DFT results

LC-ωPBE-D3(BJ)/SMD//B3LYP-D4 with no outer waters and a literature proton hydration energy gives the aqueous half-reaction [FeF2(H2O)4]⁺ + e⁻ ⇌ [FeF2(H2O)4] (remark: the same calculation in ωB97M-V/SMD missed its lab check; the method's mean absolute error on like measurements is 0.44 V) a standard-state reduction potential referenced to SHE of 0.77 V.